Computed values

Ag4TeSe5 in P-1; G0W0 with spin-orbit coupling; calculated VBM–CBM gap 0.75 eV
ordered Mg0.8Zn0.2S in I-4m2; HSE06 hybrid DFT; calculated VBM–CBM gap 4.15 eV
Bi2Pd3S2 in C2/m; r2SCAN+rVV10; density 9.14 g/cm^3; energy above the convex hull of competing phases 13 meV per atom; cohesive energy of the solid 3.90 eV/atom; electronic density of states at the Fermi level N(EF) 0.29 per eV per atom
Sn2BeMgP4 in I-4, lutetium-for-tin substitution (Lu_Sn); a hydrogen-like model (on r2SCAN's band mass) (remark: a hydrogen-like estimate); acceptor energy level EA measured from the top of the valence band 0.05 eV; ionization energy of the deepest defect level, measured from the nearer band edge 0.05 eV
Ni7GeSi16 in Fm-3m; r2SCAN meta-GGA; total magnetic moment per atom 0.00 μ_B/atom
Sc2S in P6_3/mmc; r2SCAN meta-GGA; average volume per atom 20.7 Å^3/atom
ordered GaSb0.75As0.25 in I-42m, oxygen at an interstitial site (O_i); the study of a defect (r2SCAN+rVV10, against HSE06's band edges); defect formation energy at mid-gap under the most favorable growth conditions 2.17 eV; interstitial formation energy at mid-gap (elemental reference) -1.13 eV
VF3 in R-3c; r2SCAN+rVV10; total magnetic moment per atom 0.50 μ_B/atom
In15HoSb16 in Cm, (043) face; r2SCAN+rVV10; surface energy σ 0.51 J/m²
ZrCdTeO6 in P312; r2SCAN+rVV10; compression modulus 126 GPa
CoNiPt2 in P4/mmm, (101) surface; r2SCAN meta-GGA; vacuum work function 4.77 eV
PdNi2Si4 in R-3m; r2SCAN meta-GGA; G-modulus 70 GPa; E 186 GPa
MnNi4 in I4/m; DFT (PBEsol); E_form -0.02 eV/atom
CdPtRh2O6 in Cmmm, neutral Cd vacancy; r2SCAN meta-GGA; vacancy-induced Δμ_tot -3.37 μ_B
CaAl4O7 in C2/c, (100) surface; r2SCAN meta-GGA; non-dissociative H2 adsorption energy with the r2SCAN functional -0.08 eV
Mo15Rb3Se17 in P6_3/m, (10-10) face; RPBE; CO adsorption energy (RPBE) -1.04 eV
As3Se2 in C2/m; rev-vdW-DF2; calculated VBM–CBM gap 0.00 eV; vs experimental value: As3Se2 (amorphous): optical gap 1.85 eV (film, unimplanted, optical absorption)
MoSn6La17O36 in P1; HSE06 hybrid DFT; calculated VBM–CBM gap 2.13 eV
InTa3 in Pm-3n; r2SCAN meta-GGA; density 14.68 g/cm^3; energy above the convex hull of competing phases 84 meV per atom; electronic density of states at the Fermi level N(EF) 1.59 per eV per atom
Cu4NaSb2 in C2/m, nonmagnetic calculation; r2SCAN meta-GGA; average volume per atom 18.8 Å^3/atom
Pt7Au in Fm-3m; r2SCAN meta-GGA; E_form 0.03 eV/atom
B2 PdSc, (221) face; r2SCAN+rVV10; surface energy σ 1.67 J/m²
TaZrS4 in P2/m, (001) face; r2SCAN+rVV10; vacuum work function 5.33 eV
ScSm3O6 in R-3; r2SCAN (on a learned potential's structures, which DFT didn't relax again where its forces were small, with any size correction from that potential's own relaxations); interstitial Cu migration barrier along the lowest-energy path 1.04 eV
Co2Fe3 in R-3m; r2SCAN meta-GGA; density 8.29 g/cm^3; energy above the convex hull of competing phases 34 meV per atom; cohesive energy of the solid 4.84 eV/atom; electronic density of states at the Fermi level N(EF) 0.42 per eV per atom
Ca8Mg8ZrO32As7F8 in C2; r2SCANh; average volume per atom 12.3 Å^3/atom
Ba5OS4 in I4; DD-r2SCANH with spin-orbit coupling; DD-r2SCANH minimum direct gap minus fundamental gap 0.05 eV
Zr4SiC2 in Cmcm; r2SCAN meta-GGA; average volume per atom 16.2 Å^3/atom
MgSc2O in R-3m; r2SCAN meta-GGA; G-modulus 42 GPa; E 108 GPa
MgRbCl3 in P6_3/mmc; r2SCAN+rVV10; density 2.84 g/cm^3; energy above the convex hull of competing phases -10 meV per atom; cohesive energy of the solid 3.62 eV/atom; vs experimental value: MgRbCl3 (6H, P63/mmc): density 2.77 g/cm³ (single crystal)
Mn2K3F7 in I4/mmm; r2SCAN+U+rVV10; compression modulus 58 GPa
CdZnGe2P4 in I-4, Al on Ge's site; a hydrogen-like model (on r2SCAN's band mass) (remark: a hydrogen-like estimate); acceptor energy level EA measured from the top of the valence band 0.03 eV; ionization energy of the deepest defect level, measured from the nearer band edge 0.03 eV